Computed values

| Formula | Space group | Functional | Result |
|---|---|---|---|
| Sr2IrZn | R3m, No. 160 | r2SCAN+rVV10 | average Bader charge of Sr 1.00 e; average Bader charge of Ir -1.84 e; average Bader charge of Zn -0.16 e |
| La2NiGa10 | I4/mmm, No. 139 | r2SCAN meta-GGA | DOS at the Fermi level 0.23 per eV per atom |
| TlBa2ReN4 | P21/m, No. 11 | r2SCAN meta-GGA | principal EFG component Vzz at the Tl site -18.9 ×10²¹ V/m²; (Vxx − Vyy)/Vzz at the Tl site 0.71; principal EFG component Vzz at the Re site -10.1 ×10²¹ V/m²; (Vxx − Vyy)/Vzz at the Re site 0.29; magnitude of the Re quadrupole coupling constant 475 MHz; highest nuclear quadrupole resonance frequency of rhenium 140 MHz |
| MgScGaO4 | Imma | r2SCAN meta-GGA | bulk modulus divided by modulus of rigidity 1.91; longitudinal acoustic velocity 8.33 km s⁻¹; transverse acoustic velocity 4.62 km s⁻¹; Debye-averaged speed of sound 5.15 km s⁻¹; θD 692 K; lower limit of lattice thermal conductivity 2.0 W/m·K |